Computed values

## orthorhombic WOF3 (P2_12_12_1), at 600 K
r2SCAN+U results
heat-carrier mean free path (median): 6.3 nm
median vg (heat carriers): 1.9 km/s
median τ of heat-carrying phonons: 3.6 ps

## PbAs2O6 (P-31m), at 300 K
r2SCAN results
heat-carrier mean free path (median): 13 nm
median vg (heat carriers): 3.0 km/s
median τ of heat-carrying phonons: 3.3 ps

## tetragonal Hf3Ge2 (P4/mbm), at 600 K
r2SCAN results
heat-carrier mean free path (median): 37 nm
median vg (heat carriers): 2.5 km/s
median τ of heat-carrying phonons: 15 ps

## rhombohedral Zr3HfS8 (R-3m), at 300 K
r2SCAN+rVV10 results
heat-carrier mean free path (median): 120 nm
median vg (heat carriers): 3.2 km/s
median τ of heat-carrying phonons: 39 ps

## Rh (metallic rhodium), at 600 K
r2SCAN results
heat-carrier mean free path (median): 16 nm
median vg (heat carriers): 2.4 km/s
median τ of heat-carrying phonons: 5.4 ps

## cubic PtGeTe (P2_13), at 600 K
r2SCAN results
heat-carrier mean free path (median): 48 nm
median vg (heat carriers): 2.4 km/s
median τ of heat-carrying phonons: 20 ps

## tetragonal InFeCu2Se4 (I-42m), at 300 K
r2SCAN results
heat-carrier mean free path (median): 220 nm
median vg (heat carriers): 2.1 km/s
median τ of heat-carrying phonons: 90 ps

## monoclinic Ba2CuB2O6 (C2/m), at 600 K
r2SCAN results
heat-carrier mean free path (median): 5.0 nm
median vg (heat carriers): 2.4 km/s
median τ of heat-carrying phonons: 2.2 ps

## monoclinic SrVO5P (C2/c), at 600 K
r2SCAN+U results
heat-carrier mean free path (median): 3.3 nm
median vg (heat carriers): 3.0 km/s
median τ of heat-carrying phonons: 1.3 ps

## tetragonal MgLa2O2Se2 (P-4m2), at 300 K
r2SCAN results
heat-carrier mean free path (median): 20 nm
median vg (heat carriers): 2.2 km/s
median τ of heat-carrying phonons: 9.9 ps

## orthorhombic GaInSr2O5 (Cmc2_1), at 600 K
r2SCAN results
heat-carrier mean free path (median): 9.8 nm
median vg (heat carriers): 2.6 km/s
median τ of heat-carrying phonons: 3.2 ps

## monoclinic Ga2S3 (gallium sesquisulfide) (Cm), at 600 K
r2SCAN+rVV10 results
heat-carrier mean free path (median): 30 nm
median vg (heat carriers): 2.3 km/s
median τ of heat-carrying phonons: 12 ps

## orthorhombic InScZnS4 (Imma), at 300 K
r2SCAN results
heat-carrier mean free path (median): 130 nm
median vg (heat carriers): 2.8 km/s
median τ of heat-carrying phonons: 37 ps

## monoclinic FeCO3 (ferrous carbonate) (C2/c), at 300 K
r2SCAN+U results
heat-carrier mean free path (median): 12 nm
median vg (heat carriers): 3.1 km/s
median τ of heat-carrying phonons: 3.6 ps

## CuGaSeS (Cc), at 600 K
r2SCAN results
heat-carrier mean free path (median): 68 nm
median vg (heat carriers): 2.5 km/s
median τ of heat-carrying phonons: 27 ps

## PbMgO3 (R3c), at 300 K
r2SCAN results
heat-carrier mean free path (median): 86 nm
median vg (heat carriers): 2.8 km/s
median τ of heat-carrying phonons: 25 ps

## monoclinic Ba6SeS5 (C2/m), at 300 K
r2SCAN+rVV10 results
heat-carrier mean free path (median): 85 nm
median vg (heat carriers): 2.0 km/s
median τ of heat-carrying phonons: 38 ps

## Na4Al3Ge3O12Cl (P-43n), at 600 K
r2SCAN results
heat-carrier mean free path (median): 46 nm
median vg (heat carriers): 2.7 km/s
median τ of heat-carrying phonons: 11 ps

## triclinic Zr3Lu4O12 (P1), at 300 K
r2SCAN results
heat-carrier mean free path (median): 43 nm
median vg (heat carriers): 3.2 km/s
median τ of heat-carrying phonons: 12 ps

## anatase titania, at 300 K
r2SCAN results
heat-carrier mean free path (median): 22 nm
median vg (heat carriers): 4.0 km/s
median τ of heat-carrying phonons: 4.5 ps

## triclinic C6H6NO8PrS (P-1), at 300 K
r2SCAN+rVV10 results
heat-carrier mean free path (median): 22 nm
median vg (heat carriers): 3.0 km/s
median τ of heat-carrying phonons: 6.8 ps

## tetragonal Bi2Ni4Ti3Sb2 (I-42m), at 600 K
r2SCAN results
heat-carrier mean free path (median): 50 nm
median vg (heat carriers): 2.5 km/s
median τ of heat-carrying phonons: 21 ps

## orthorhombic CrZn2MgN4 (Pmn2_1), at 300 K
r2SCAN results
heat-carrier mean free path (median): 230 nm
median vg (heat carriers): 3.5 km/s
median τ of heat-carrying phonons: 66 ps

## LaGaSe2 (Cm), at 600 K
r2SCAN+rVV10 results
heat-carrier mean free path (median): 15 nm
median vg (heat carriers): 2.2 km/s
median τ of heat-carrying phonons: 6.4 ps

## rhombohedral Au3K3As2 (R-3m), at 300 K
r2SCAN+rVV10 results
heat-carrier mean free path (median): 13 nm
median vg (heat carriers): 1.3 km/s
median τ of heat-carrying phonons: 9.5 ps

## hexagonal AgYO2 (P6_3/mmc), at 600 K
r2SCAN results
heat-carrier mean free path (median): 27 nm
median vg (heat carriers): 3.2 km/s
median τ of heat-carrying phonons: 8.2 ps

## orthorhombic In2TiO5 (indium titanate) (Pnma), at 600 K
r2SCAN results
heat-carrier mean free path (median): 20 nm
median vg (heat carriers): 3.3 km/s
median τ of heat-carrying phonons: 5.1 ps

## cubic WSnCu6Se8 (F-43m), at 600 K
r2SCAN results
heat-carrier mean free path (median): 94 nm
median vg (heat carriers): 1.6 km/s
median τ of heat-carrying phonons: 48 ps

## GaN (gallium(III) nitride), at 300 K
r2SCAN results
heat-carrier mean free path (median): 360 nm
median vg (heat carriers): 4.0 km/s
median τ of heat-carrying phonons: 66 ps

## rhombohedral IrNiF6 (R-3), at 600 K
r2SCAN+U results
heat-carrier mean free path (median): 14 nm
median vg (heat carriers): 2.8 km/s
median τ of heat-carrying phonons: 5.0 ps

## monoclinic Sc4Te5S (C2/m), at 600 K
r2SCAN+rVV10 results
heat-carrier mean free path (median): 12 nm
median vg (heat carriers): 1.8 km/s
median τ of heat-carrying phonons: 7.1 ps

## infinite-layer CuCaO2, at 300 K
r2SCAN results
heat-carrier mean free path (median): 10 nm
median vg (heat carriers): 4.0 km/s
median τ of heat-carrying phonons: 2.8 ps